First-principles data

## trigonal Ge<sub>2</sub>Sb<sub>2</sub>Se<sub>5</sub> (P-3m1, trigonal)
r2SCAN+rVV10 results
gap slope with pressure: -147 meV/GPa
calculated gap slope with log volume: 5.71 eV
calculated least direct gap slope with log volume: 5.71 eV
hydrostatic bulk modulus: 38.8 GPa

## orthorhombic C<sub>4</sub>H<sub>10</sub>O<sub>2</sub>SSn (Pnma, orthorhombic)
r2SCAN+rVV10 results
gap slope with pressure: 102 meV/GPa
calculated gap slope with log volume: -1.21 eV
calculated least direct gap slope with log volume: -1.21 eV
hydrostatic bulk modulus: 11.9 GPa

## Ca₂ZnIrO₆ (No. 12)
r²SCAN results
gap slope with pressure: -7.4 meV/GPa
calculated gap slope with log volume: 1.10 eV
calculated least direct gap slope with log volume: 0.84 eV
log moment slope with log volume: 0.15
hydrostatic bulk modulus: 150 GPa

## orthorhombic BaAl<sub>4</sub>O<sub>7</sub> (Pnma, orthorhombic)
r²SCAN results
gap slope with pressure: 74.5 meV/GPa
calculated gap slope with log volume: -2.88 eV
calculated least direct gap slope with log volume: -5.29 eV
hydrostatic bulk modulus: 38.7 GPa